DFT results

Within SevenNet-0 (machine-learned potential), the (11-20) surface of AuSnAs (P3m1) (7.8 Å film) is found to have a surface energy γ of 0.26 J m⁻².
Hf substituting for Zr in SrZrTeO6 (P312) (1 in 6) was studied in DFT (r2SCAN), where its calculated largest E<sub>g</sub> near the Fermi energy equals 3.434 eV and its calculated energy of the lowest unoccupied state relative to the highest occupied state equals 3.434 eV.